CrReB (Cmc2₁, No. 36) was studied in DFT-r2SCAN, where its volume per atom equals 10 Å³/atom.
Within DFT-PBE, Cr₂TiTe₄ (C2/m, No. 12) is found to have a volume per atom of 25 Å³/atom.